{"compound": "amorphous InGaZnO₄ generated with a cooling rate of 270 K/ps", "system": "In atom (neighbours O at 2.09, 2.12, 2.21, 2.26 and 2.27 Å; nearest metal Ga at 2.93 Å; 2.42 Å from the defect) at an O vacancy holding one H (charge 0; as H on metal; the missing O was bonded to 1 In, 1 Ga and 2 Zn; nearest metals Ga at 1.8 Å, Zn at 2.1 Å, In at 2.4 Å, Zn at 2.6 Å and Ga at 2.6 Å)", "method": "LAK on r2SCAN geometries", "remark": "a learned potential made the glass; this form is never the stable one in HSE06", "N_s↑ − N_s↓ in the atom's PAW sphere [electrons]": 0.055, "α minus β p-electron population in the atom's PAW sphere [electrons]": 0.071, "d-projected spin population within the atomic PAW sphere [electrons]": 0.014}